DFT results

1. Ag7 Ba2 Zn1 (P-4m2, no. 115): DFT (r2SCAN) shortest Ag–Ag distance 2.71 Å, nearest-neighbour Ag–Zn distance 2.71 Å, nearest-neighbour Ba–Ag distance 3.61 Å
2. K2 S6 Sn1 Y2 (C2/m, no. 12): r2SCAN+rVV10 nearest-neighbour Sn–S distance 2.57 Å, nearest-neighbour Y–S distance 2.74 Å, nearest-neighbour K–S distance 3.17 Å
3. TlBiCuCl6 (C2): r2SCAN+U+rVV10 nearest-neighbour Cu–Cl distance 2.30 Å, nearest-neighbour Bi–Cl distance 2.62 Å, nearest-neighbour Tl–Cl distance 3.09 Å
4. C12H11Br2NO4 (P-1): r2SCAN+rVV10 nearest-neighbour C–H distance 1.08 Å, nearest-neighbour C–O distance 1.21 Å, shortest C–C distance 1.38 Å, nearest-neighbour C–N distance 1.40 Å, nearest-neighbour C–Br distance 1.89 Å
5. Fr1 K1 Po2 (P-6m2, no. 187): r2SCAN+rVV10 shortest Po–Po distance 2.97 Å, nearest-neighbour K–Po distance 3.71 Å, nearest-neighbour Fr–Po distance 3.95 Å
6. Ac3 Co1 Cu2 O9 (P-3m1, no. 164): r2SCAN+U nearest-neighbour Co–O distance 1.93 Å, nearest-neighbour Cu–O distance 1.96 Å, nearest-neighbour Ac–O distance 2.77 Å
7. Cd3 Rh1 Y10 (P63/mmc, no. 194): DFT (r2SCAN) nearest-neighbour Y–Rh distance 2.78 Å, nearest-neighbour Y–Cd distance 3.11 Å
8. Al3 Co1 Nb2 (P63/mmc, no. 194): DFT (r2SCAN) nearest-neighbour Co–Al distance 2.45 Å, shortest Nb–Nb distance 2.82 Å
9. Fe1 Ni1 Si4 (R-3m, no. 166): DFT (r2SCAN) nearest-neighbour Fe–Si distance 2.28 Å, nearest-neighbour Ni–Si distance 2.33 Å
10. Rh4 Si10 Y5 (P4/mbm, no. 127): DFT (r2SCAN) shortest Si–Si distance 2.36 Å, nearest-neighbour Rh–Si distance 2.37 Å, nearest-neighbour Y–Si distance 2.89 Å
11. Al4 Ni1 O8 Zn1 (R3m, no. 160): r2SCAN+U nearest-neighbour Al–O distance 1.90 Å, nearest-neighbour Zn–O distance 1.94 Å, nearest-neighbour Ni–O distance 1.95 Å
12. Ca1 N4 Np1 Sr2 (Fmm2, no. 42): DFT (r2SCAN) nearest-neighbour Np–N distance 1.96 Å, nearest-neighbour Ca–N distance 2.47 Å, nearest-neighbour Sr–N distance 2.57 Å
13. Br3 Lu2 N1 (C2/m, no. 12): r2SCAN+rVV10 nearest-neighbour Lu–N distance 2.18 Å, nearest-neighbour Lu–Br distance 2.81 Å
14. Ba5 P4 (Pnma, no. 62): r2SCAN+rVV10 shortest P–P distance 2.30 Å, nearest-neighbour Ba–P distance 3.18 Å
15. O4 Sc1 V1 Zn1 (C2/m, no. 12): r2SCAN+U nearest-neighbour Zn–O distance 1.98 Å, nearest-neighbour V–O distance 2.00 Å, nearest-neighbour Sc–O distance 2.09 Å
16. B4 Co4 Nb1 Y1 (P4/mmm, no. 123): DFT (r2SCAN) shortest B–B distance 1.88 Å, nearest-neighbour Co–B distance 1.97 Å, nearest-neighbour Nb–B distance 2.62 Å, nearest-neighbour Y–B distance 2.84 Å
17. Ce2 N4 Pa1 U1 (P2/m, no. 10): DFT (r2SCAN) nearest-neighbour Pa–N distance 2.40 Å, nearest-neighbour U–N distance 2.41 Å, nearest-neighbour Ce–N distance 2.59 Å
18. C5H7I3N2 (P-1, no. 2): r2SCAN+rVV10 nearest-neighbour H–N distance 1.01 Å, nearest-neighbour C–H distance 1.08 Å, nearest-neighbour C–N distance 1.33 Å, nearest-neighbour H–I distance 2.69 Å, shortest I–I distance 2.93 Å
19. Cu2InTe3 (Imm2): r2SCAN+rVV10 nearest-neighbour Cu–Te distance 2.54 Å, nearest-neighbour In–Te distance 2.79 Å
20. Gd1 I6 Y1 (C2, no. 5): r2SCAN+rVV10 nearest-neighbour Y–I distance 3.02 Å, nearest-neighbour Gd–I distance 3.05 Å
21. Ca1 Sr5 Zn6 (Cmmm, no. 65): DFT (r2SCAN) nearest-neighbour Ca–Zn distance 3.24 Å, nearest-neighbour Sr–Zn distance 3.27 Å
22. CmTeCl (P4/nmm, no. 129): r2SCAN+rVV10 dNN(Cm–Cl) 2.94 Å, dNN(Cm–Te) 3.21 Å
23. Li3 Pm2 S6 Y1 (C2/m, no. 12): DFT (r2SCAN) nearest-neighbour Li–S distance 2.70 Å, nearest-neighbour Y–S distance 2.74 Å, nearest-neighbour Pm–S distance 2.81 Å
24. Ni5ZnSb (P4/mmm): DFT (r2SCAN) shortest Ni–Ni distance 2.48 Å, nearest-neighbour Ni–Zn distance 2.48 Å, nearest-neighbour Ni–Sb distance 2.55 Å
25. Cl3 Cr1 F1 Tl2 (Cmmm, no. 65): r2SCAN+U+rVV10 nearest-neighbour Cr–F distance 1.96 Å, nearest-neighbour Cr–Cl distance 2.50 Å, nearest-neighbour Tl–Cl distance 3.15 Å
26. Ba1 Cu2 O8 P2 (P-1, no. 2): DFT (r2SCAN) nearest-neighbour P–O distance 1.50 Å, nearest-neighbour Cu–O distance 1.89 Å, nearest-neighbour Ba–O distance 2.70 Å
27. NaAuGa3 (I4mm): DFT (r2SCAN) nearest-neighbour Au–Ga distance 2.51 Å, shortest Ga–Ga distance 2.61 Å, nearest-neighbour Na–Au distance 3.16 Å
28. Mg1 Pt6 W1 (Fm-3m, no. 225): DFT (r2SCAN) nearest-neighbour Mg–Pt distance 2.78 Å, nearest-neighbour W–Pt distance 2.78 Å
29. Fe2 Ge2 Np1 (C2/m, no. 12): DFT (r2SCAN) nearest-neighbour Fe–Ge distance 2.46 Å, nearest-neighbour Np–Ge distance 3.08 Å
30. Am1 Eu2 Mo1 O6 (P-1, no. 2): r2SCAN+U nearest-neighbour Mo–O distance 2.03 Å, nearest-neighbour Am–O distance 2.22 Å, nearest-neighbour Eu–O distance 2.41 Å
31. Rh2 Sb1 Sc1 (P4/mmm, no. 123): DFT (r2SCAN) nearest-neighbour Rh–Sb distance 2.81 Å, nearest-neighbour Sc–Rh distance 2.81 Å
32. Co1 Ga2 Sc3 (Pnma, no. 62): DFT (r2SCAN) nearest-neighbour Co–Ga distance 2.42 Å, nearest-neighbour Sc–Co distance 2.63 Å, nearest-neighbour Sc–Ga distance 2.76 Å